## NaSbTe2 (space group No. 160)
AK13 results
average high-frequency dielectric constant: 11.43
orientationally averaged refractive index in the long-wavelength limit: 3.381

## MgCd5Se6 (space group No. 21)
AK13 results
average high-frequency dielectric constant: 5.038
orientationally averaged refractive index in the long-wavelength limit: 2.244

## NbSbP2O10 (space group No. 99), ε_biax = +1.6% in the (001) plane
DFT (PBEsol) results
remark: doubtful
average high-frequency dielectric constant: 4.182
orientationally averaged refractive index in the long-wavelength limit: 2.045

## Sr2Sc3InO8 (space group Cm)
r2SCAN+D3(BJ)-ATM results
average high-frequency dielectric constant: 4.187
orientationally averaged refractive index in the long-wavelength limit: 2.046

## Mg3In2Se6 (space group No. 146)
DFT (PBEsol) results
remark: doubtful
average high-frequency dielectric constant: 6.170
orientationally averaged refractive index in the long-wavelength limit: 2.484

## TlMgGaI2Br4 (space group C2)
AM05 results
average high-frequency dielectric constant: 4.379
orientationally averaged refractive index in the long-wavelength limit: 2.092

## AsRhF6 (space group No. 148)
N12 results
average high-frequency dielectric constant: 4.567
orientationally averaged refractive index in the long-wavelength limit: 2.137

## BaZnTe2O7 (space group No. 40), under an applied pressure of 7.5 GPa
r2SCAN+D3(BJ)-ATM results
average high-frequency dielectric constant: 4.135
orientationally averaged refractive index in the long-wavelength limit: 2.034

## YBi3O2S4 (space group No. 8)
r2SCAN+D3(BJ) results
average high-frequency dielectric constant: 9.806
orientationally averaged refractive index in the long-wavelength limit: 3.131

## GaAl4P5 (space group I-4)
r2SCAN+D3(BJ) results
average high-frequency dielectric constant: 7.702
orientationally averaged refractive index in the long-wavelength limit: 2.775

## CsRbPb2STe2 (space group No. 8), strained +5.4% in shear between [001] and [010]
DFT (PBEsol) results
remark: doubtful
average high-frequency dielectric constant: 7.211
orientationally averaged refractive index in the long-wavelength limit: 2.685

## FrTl2NbSe2S2 (space group No. 42)
DFT (PBEsol) results
average high-frequency dielectric constant: 6.798
orientationally averaged refractive index in the long-wavelength limit: 2.607

## CaCAs2 (space group R-3m)
DFT (PBEsol) results
remark: doubtful
average high-frequency dielectric constant: 11.26
orientationally averaged refractive index in the long-wavelength limit: 3.355

## RbCdYBr5Cl (space group No. 1), under uniaxial strain of +2% in the [001] direction, other dimensions fixed
r2SCAN+D3(BJ) results
average high-frequency dielectric constant: 2.828
orientationally averaged refractive index in the long-wavelength limit: 1.682

## Rb2K3AgO2Te (space group No. 25)
DFT (PBEsol) results
average high-frequency dielectric constant: 3.483
orientationally averaged refractive index in the long-wavelength limit: 1.866

## Na2CdGeSe2S2 (space group No. 5)
DFT (PBEsol) results
average high-frequency dielectric constant: 6.320
orientationally averaged refractive index in the long-wavelength limit: 2.514